We ran r2SCAN on monoclinic Pt₆Ir₂Co₂₁ (space group No. 12) (remark: the crystal is unstable) and found that its negative of the reaction energy (−ΔE_r) with solid S is 1.60 eV per S atom.